DFT results

DFT-PBEsol gives Al on the Cd site in Li$_{2}$CdPb (Fm$\bar{3}$m, #225) (1 in 8) (remark: doubtful: it includes the strain energy of another functional's geometry) a substitution energy of 0.36 eV.

revPBE predicts that Re on the Mo site in MoRu$_{2}$Al (Fm$\bar{3}$m, #225) (1 in 8) (remark: doubtful: it includes the strain energy of another functional's geometry) has a substitution energy of 0.81 eV.

SCAN gives P on the Se site (site 3 of 3) in a sheet of ordered Sb$_{2}$Se$_{1.5}$Te$_{1.5}$ (1 in 6) (remark: doubtful: it includes the strain energy of another functional's geometry) a substitution energy of 1.52 eV.

PBE+D3 predicts that Sb on the Sn site in SnSi$_{2}$O$_{6}$ (C2, #5) (1 in 4) (remark: doubtful: it includes the strain energy of another functional's geometry) has a substitution energy of 1.95 eV.

r²SCAN+D4 gives I substituting for Se (3-fold site) in BiSbSeTe2 (Cm) (1 in 6) (remark: doubtful: it includes the strain energy of another functional's geometry) a substitution energy of 0.02 eV.

PBE+D3(BJ) predicts that Br on the Se site in 2H-WSSe (1 in 8) has a substitution energy of 1.35 eV.

DFT (LDA) gives C on the B site (site 1 of 2) in GaB$_{2}$As$_{3}$ (P3m1, #156) (1 in 8) (remark: doubtful: it includes the strain energy of another functional's geometry) a substitution energy of 2.84 eV.

SevenNet-l3i5+D3(BJ) (machine-learned potential) predicts that Bi on the Se site (site 2 of 2) in Al$_{4}$TeSe$_{2}$S (P3m1, #156) (1 in 8) has a substitution energy of 2.32 eV.

DFT (r2SCAN) predicts that N substituting for C in Si5C (I-4m2) (1 in 5) has a substitution energy of -0.19 eV.

AM05 predicts that Al on the Si site (7-fold site) in TiNiSi$_{4}$ (R$\bar{3}$m, #166) (1 in 16) (remark: doubtful: it includes the strain energy of another functional's geometry) has a substitution energy of 0.45 eV.

DFT (r2SCAN) gives P on the As site (site 1 of 4) in GaAl$_{5}$As$_{6}$ (Pmm2, #25) (1 in 12) a substitution energy of -0.17 eV.

r²SCAN+D3(BJ)-ATM predicts that Si substituting for N in In3NP2 (P3m1) (1 in 4) has a substitution energy of 0.43 eV.

DFT-PBEsol gives Cu on the Zn site (next to 3 S and 1 Te) in ordered ZnS$_{0.5}$Te$_{0.5}$ (R3m, #160) (1 in 14) a substitution energy of 0.93 eV.

DFT-PBE predicts that Ta on the Zr site in ZrPt$_{3}$Si$_{4}$ (Pm, #6) (under -3% of biaxial strain in the (001) plane (on the ordered crystal's own axes), 1 in 4) (remark: doubtful: it includes the strain energy of another functional's geometry) has a substitution energy of 0.16 eV.

DFT-PBEsol gives H substituting for O in beta-cristobalite SiO2 (I-42d) (1 in 16) a substitution energy of 6.76 eV.

MACE-MPA-0 (machine-learned potential) predicts that P on the Te site (site 1 of 4) in TiPd$_{2}$Te$_{4}$Se$_{2}$ (P3m1, #156) (1 in 16) (remark: doubtful: it includes the strain energy of another functional's geometry) has a substitution energy of 0.35 eV.